DFT results

Calculations on the gas-phase DEA channel Ru(CO)4(thf) + e⁻ → Ru(CO)4⁻ + THF (thf: tetrahydrofuran) with PBE0-D3(BJ)//ωB97X-D3(BJ) (remark: not checked against measurements) yield a thermochemical onset at 0 K of -1.33 eV.
With r2SCAN-D4//ωB97X-D3(BJ), we obtain for the gas-phase dissociative ionization e⁻ + SiCl(NH3) → SiCl⁺ + NH3 + 2 e⁻ (remark: not checked against measurements) a thermochemical onset at 0 K of 8.44 eV.
Calculations on the gas-phase dissociative electron attachment e⁻ + ZrCl3(NHtBu) → ZrCl2(NHtBu) + Cl⁻ with r2SCAN-D4//ωB97X-D3(BJ) (remark: not checked against measurements) yield a thermochemical onset at 0 K of 1.45 eV.
With r2SCAN-D4//ωB97X-D3(BJ), we obtain for the gas-phase dissociative electron attachment e⁻ + BCl2(SMe) → BCl(SMe) + Cl⁻ (remark: not checked against measurements) a thermochemical onset at 0 K of 1.33 eV.
Calculations on the gas-phase dissociative electron attachment e⁻ + SiMe3(dmp) → SiMe3 + dmp⁻ (dmp: 3-dimethylaminopropyl) with B2GP-PLYP-D3(BJ)//ωB97X-D3(BJ) (remark: not checked against measurements) yield a thermochemical onset at 0 K of 3.81 eV.
With PBE0-D3(BJ)//ωB97X-D3(BJ), we obtain for the dissociative attachment of a free electron to SiF3I (gas phase, products SiF2I⁻ and F) (remark: not checked against measurements) a thermochemical onset at 0 K of 3.69 eV.
With ωB97M-V//ωB97X-D3(BJ), we obtain for dissociative electron ionisation of an isolated CH2SH molecule into HSCH⁺, atomic hydrogen and 2 outgoing electrons (parent molecule: sulfanylmethyl radical) (remark: not checked against measurements) a thermochemical onset at 0 K of 12.37 eV.
With r2SCAN-D4//ωB97X-D3(BJ), we obtain for the gas-phase ion-pair formation e⁻ + IrO2I → IrOI⁺ + O⁻ + e⁻ (remark: not checked against measurements; a ground state's spin is unsure) a thermochemical onset at 0 K of 13.10 eV.
With B2GP-PLYP-D3(BJ)//ωB97X-D3(BJ), we obtain for the gas-phase dissociative ionization e⁻ + AlMe2(CH2Ph) → AlMe(CH2Ph)⁺ (rearranged) + CH3 + 2 e⁻ (remark: not checked against measurements) a thermochemical onset at 0 K of 9.21 eV.
Calculations on the gas-phase dissociative electron attachment e⁻ + VCl2 → VCl⁻ + Cl with ωB97M-V//ωB97X-D3(BJ) (remark: not checked against measurements) yield a thermochemical onset at 0 K of 3.57 eV.
Calculations on the gas-phase dissociative ionization e⁻ + PH2(NHtBu) → PH2⁺ + NHtBu + 2 e⁻ with B2GP-PLYP-D3(BJ)//ωB97X-D3(BJ) (remark: not checked against measurements) yield a thermochemical onset at 0 K of 12.81 eV.
Calculations on dissociative electron ionisation of an isolated RuI(CO)3 molecule giving neutral Ru(CO)3, I⁺ and 2 outgoing electrons with CCSD(T)//ωB97X-D3(BJ) (remark: not checked against measurements; includes a large, rough spin-orbit shift) yield a thermochemical onset at 0 K of 12.66 eV.
With PBE0-D3(BJ)//ωB97X-D3(BJ), we obtain for the gas-phase ion-pair formation e⁻ + SiH3Ph → SiH2Ph⁺ + H⁻ + e⁻ (remark: not checked against measurements) a thermochemical onset at 0 K of 9.87 eV.
With ωB97M-V//ωB97X-D3(BJ), we obtain for the gas-phase dissociative electron attachment e⁻ + YH(vinyl)2 → Y(vinyl)2 + H⁻ (remark: not checked against measurements) a thermochemical onset at 0 K of 2.44 eV.
Calculations on the gas-phase ion-pair formation e⁻ + Te(vinyl) → Te⁻ + C2H3⁺ + e⁻ with ωB97M-V//ωB97X-D3(BJ) (remark: not checked against measurements) yield a thermochemical onset at 0 K of 9.21 eV.
Calculations on the gas-phase dissociative ionization e⁻ + Nb(SH)5 → Nb(SH)4⁺ + SH + 2 e⁻ with PBE0-D3(BJ)//ωB97X-D3(BJ) (remark: not checked against measurements) yield a thermochemical onset at 0 K of 9.33 eV.
Calculations on the gas-phase dissociative ionization e⁻ + BCl2(AsH3) → BCl(AsH3)⁺ + Cl + 2 e⁻ with r2SCAN-D4//ωB97X-D3(BJ) (remark: not checked against measurements) yield a thermochemical onset at 0 K of 11.23 eV.
With ωB97M-V//ωB97X-D3(BJ), we obtain for dissociative electron capture by gaseous ScFCl2 to give ScFCl + Cl⁻ (remark: not checked against measurements) a thermochemical onset at 0 K of 1.59 eV.
With ωB97M-V//ωB97X-D3(BJ), we obtain for the gas-phase dissociative electron attachment e⁻ + Al(NMe2)3 → Al(NMe2)2 + NMe2⁻ (remark: not checked against measurements) a thermochemical onset at 0 K of 3.61 eV.
With r2SCAN-D4//ωB97X-D3(BJ), we obtain for dissociative electron capture by gaseous SiHBr to give SiBr + H⁻ (remark: not checked against measurements) a thermochemical onset at 0 K of 2.26 eV.
With CCSD(T)//ωB97X-D3(BJ), we obtain for the gas-phase ion-pair formation e⁻ + AlH2(NHtBu) → AlH(NHtBu)⁺ + H⁻ + e⁻ (remark: not checked against measurements) a thermochemical onset at 0 K of 9.14 eV.
Calculations on gas-phase dissociative attachment (e + AuCl(N2) → N2 + AuCl⁻) with CCSD(T)//ωB97X-D3(BJ) (remark: not checked against measurements) yield a thermochemical onset at 0 K of -0.96 eV.
Calculations on dissociative electron capture by HCOOH in the gas phase giving HCO + OH⁻ (parent molecule: formic acid) with ωB97M-V//ωB97X-D3(BJ) (remark: not checked against measurements) yield a thermochemical onset at 0 K of 2.94 eV.
Calculations on dissociative electron ionisation of an isolated CrO(OH) molecule into Cr(OH)⁺, atomic oxygen and 2 outgoing electrons with B2GP-PLYP-D3(BJ)//ωB97X-D3(BJ) (remark: not checked against measurements) yield a thermochemical onset at 0 K of 12.89 eV.
With PBE0-D3(BJ)//ωB97X-D3(BJ), we obtain for the gas-phase ion-pair formation e⁻ + HfCp2Cl → HfCpCl⁺ + Cp⁻ + e⁻ (remark: not checked against measurements) a thermochemical onset at 0 K of 9.23 eV.
Calculations on the gas-phase dissociative ionization e⁻ + CF3OCF=CF2 → CF2CFO + CF3⁺ + 2 e⁻ (parent molecule: perfluoro(methyl vinyl ether)) with B2GP-PLYP-D3(BJ)//ωB97X-D3(BJ) (remark: this method's mean absolute error is over its lab check's limit) yield a thermochemical onset at 0 K of 11.32 eV.
With CCSD(T)//ωB97X-D3(BJ), we obtain for dissociative electron capture by gaseous C2H5Br to give C2H5 + Br⁻ (parent molecule: bromoethane) (remark: not checked against measurements) a thermochemical onset at 0 K of -0.32 eV.
Calculations on gas-phase dissociative attachment (e + RuCl(OH) → OH + RuCl⁻) with CCSD(T)//ωB97X-D3(BJ) (remark: not checked against measurements) yield a thermochemical onset at 0 K of 2.36 eV.
With B2GP-PLYP-D3(BJ)//ωB97X-D3(BJ), we obtain for the dissociative attachment of a free electron to PtH2 (gas phase, products PtH⁻ and H) (remark: not checked against measurements) a thermochemical onset at 0 K of 1.53 eV.
Calculations on dissociative electron ionisation of an isolated ClCO molecule giving neutral CCl, O⁺ and 2 outgoing electrons with PBE0-D3(BJ)//ωB97X-D3(BJ) (remark: not checked against measurements) yield a thermochemical onset at 0 K of 21.12 eV.
With r2SCAN-D4//ωB97X-D3(BJ), we obtain for the gas-phase dissociative ionization e⁻ + HfF4(AsH3) → HfF4⁺ + AsH3 + 2 e⁻ (remark: not checked against measurements) a thermochemical onset at 0 K of 14.02 eV.
Calculations on the reaction B(SH)2(g) + e⁻ → B(SH)⁺(g) + SH(g) + 2e⁻ with r2SCAN-D4//ωB97X-D3(BJ) (remark: not checked against measurements) yield a thermochemical onset at 0 K of 12.61 eV.